Simulation summary

CsLiCu2Br4 (space group I222); rSCAN (remark: doubtful: it includes the strain energy of another functional's geometry); formation energy -1.19 eV/atom
Ga7P5Sb2 (space group R3m); optB88-vdW (remark: doubtful: it includes the strain energy of another functional's geometry); formation energy -0.28 eV/atom
Ga2TeS (space group R3m); LDA (remark: doubtful: it includes the strain energy of another functional's geometry); formation energy -0.32 eV/atom
InGaAl2AsPSb2 (space group P1); MACE-MPA-0 (machine-learned potential); formation energy -0.25 eV/atom
AlSiTe3 (space group C2/m); optB86b-vdW; formation energy -0.26 eV/atom
CdZn2SeS2 (space group Cc); r²SCAN; formation energy -0.89 eV/atom
Ba2LaTaO6 (space group C2/m); r²SCAN; formation energy -3.43 eV/atom
Mg3Ru2Ag (space group P4/mmm); SevenNet-l3i5 (machine-learned potential); formation energy 0.02 eV/atom
MgGeSb2O8 (space group C2/m); LDA (remark: doubtful: it includes the strain energy of another functional's geometry); formation energy -1.79 eV/atom
PbSnS3 (space group C2/m); SevenNet-l3i5 (machine-learned potential); formation energy -0.33 eV/atom
KCa2TaO5 (space group Immm); PBEsol; formation energy -2.86 eV/atom
Hg2SnPbAs4 (space group I-42m); TM; formation energy 0.14 eV/atom
NiAs-type SnCu (space group P63/mmc); HSE06 (remark: doubtful: it includes the strain energy of another functional's geometry); formation energy -0.01 eV/atom
CrB2 (space group P63/mmc); LDA; formation energy -0.46 eV/atom [experiment: CrB2 (hexagonal, P6/mmm): formation enthalpy = -129.8 kJ/mol]
Cr2Ga (space group I4/mmm); RPA@r2SCAN; formation energy -0.08 eV/atom
SnTiMoS5Se (space group Cm); LDA (remark: doubtful: it includes the strain energy of another functional's geometry); formation energy -0.82 eV/atom
Cu2MnSiS3Te (space group Cm); r²SCAN (remark: not the ground state); formation energy -0.58 eV/atom
Al4HfTiO10 (space group Amm2); r²SCAN; formation energy -3.34 eV/atom
AlPS2Te2 (space group P1); PBEsol; formation energy -0.28 eV/atom
K2PdCl3Br (space group Amm2); r²SCAN; formation energy -1.58 eV/atom
AlZn3GaSe6 (space group R3m); rVV10; formation energy -0.62 eV/atom
GdGaO3 (space group R3c); HSE06; formation energy -2.73 eV/atom
Ti2InZn (space group P4/mmm); RPA@r2SCAN; formation energy -0.20 eV/atom
CaZr2Ag2 (space group I4/mmm); rev-vdW-DF2; formation energy 0.04 eV/atom
Zn3SeTe2 (space group Pmm2); vdW-DF3-opt2 (remark: doubtful: it includes the strain energy of another functional's geometry); formation energy -0.47 eV/atom
La2Au3Zn (space group Pmm2); vdW-DF-C09 (remark: doubtful: it includes the strain energy of another functional's geometry); formation energy -0.68 eV/atom
FeP2 (space group I4/mcm); LDA; formation energy -0.27 eV/atom [experiment: FeP2 (Pnnm): formation enthalpy = -46 kcal/mol (298 K)]
CaThBr6 (space group C2/m); rVV10; formation energy -2.13 eV/atom
LiMgHgSb (space group F-43m); PBEsol; formation energy -0.40 eV/atom
CdHgZn2S4 (space group P-42m); PET-OMAD-S (machine-learned potential); formation energy -0.60 eV/atom
YN (space group P63/mmc); RPA@r2SCAN; formation energy -1.79 eV/atom [experiment: YN (Fm-3m): formation enthalpy = -301 kJ/mol (298 K)]
LaP2O4I (space group P4/mmm); MACE-MPA-0 (machine-learned potential); formation energy -1.48 eV/atom